Computed values

4H-SiC, complex formed by C on the Si site and vanadium at the Si position, 4H polytype, charge state +1, point group Cs by PBEsol at r²SCAN's lattice (remark: the defect has a further local mode, which wasn't calculated) => mean distance from C to 4 C neighbours (for the defect's C) 1.649 Å